Calculated properties

methylated amorphous SiO2 (a model of SiOCH), with 2.8 Si-CH3 and 1.4 OH per nm², chlorotrimethylsilane adsorbed, 1.45 nm² cell / r²SCAN+rVV10 (remark: one patch of a glass that a learned potential made; the slab may have a lower form) / shortest Cl–H distance between the molecule and the surface (Cl in the molecule, H in the surface): 2.21 Å / sum of the Bader net atomic charges over the adsorbed molecule: 0.04 e
amorphous Si3N4 with surface densities of 4.3 NH2 and 4.3 NH per nm², MoCl5 adsorbed on a full inhibitor layer of CF3C2H4SH (bound by CF3C2H4SH + NH2* → C3H4SF3* + NH3; 3.4 per nm²), less one molecule per cell,, surface cell area 1.16 nm² / r²SCAN+rVV10 (remark: one patch of a glass that a learned potential made; the reference layer relaxed to a lower form; the slab has a lower form) / shortest Cl–H distance between the molecule and the surface (Cl in the molecule, H in the surface): 2.45 Å / shortest Mo–N distance between the molecule and the surface (Mo in the molecule, N in the surface): 2.43 Å / height of the precursor Mo atom above the topmost heavy atom of the undisturbed layer: -1.8 Å / sum of the Bader net atomic charges over the adsorbed molecule: -0.29 e
amorphous HfO2 surface with an OH density of 6.7 nm⁻², HfCl4 adsorbed on a full inhibitor layer of trimethoxy(propyl)silane (bound by Si(nPr)(OMe)3 + H* → SiC5H13O2* + CH4O; 2.5 per nm²), surface cell area 1.19 nm² / r²SCAN+rVV10 (remark: it binds more strongly between the inhibitors; one patch of a glass that a learned potential made) / shortest Cl–H distance between the molecule and the surface (Cl in the molecule, H in the surface): 2.54 Å / closest approach of the molecule's Hf to any inhibitor O atom: 2.21 Å / height of the precursor Hf atom above the topmost heavy atom of the undisturbed layer: -0.6 Å / sum of the Bader net atomic charges over the adsorbed molecule: -0.05 e
amorphous Al2O3 surface with an OH density of 7.2 nm⁻², MoOCl4 adsorbed on a full inhibitor layer of bis(dimethylamino)dimethylsilane (bound by SiMe2(NMe2)2 + H* → SiC4H12N* + C2H7N; 1.8 per nm²), less one molecule per cell,, surface cell area 1.11 nm² / r²SCAN+rVV10 (remark: one patch of a glass that a learned potential made; the slab has a lower form) / shortest Cl–H distance between the molecule and the surface (Cl in the molecule, H in the surface): 2.28 Å / shortest O–Al distance between the molecule and the surface (O in the molecule, Al in the surface): 2.00 Å / height of the precursor Mo atom above the topmost heavy atom of the undisturbed layer: -0.6 Å / sum of the Bader net atomic charges over the adsorbed molecule: -0.78 e